[r2SCAN] PdNi2P [Cmcm]: shear modulus = 68 GPa, modulus of elasticity = 183 GPa
[r2SCAN] CaInGe [P63/mmc]: shear modulus = 29 GPa, modulus of elasticity = 72 GPa
[r²SCAN+rVV10] BiAgTe2 [P212121]: shear modulus = 16 GPa, modulus of elasticity = 43 GPa
[r²SCAN+rVV10] Rb3HgBr5 [I4/mcm]: shear modulus = 7 GPa, modulus of elasticity = 19 GPa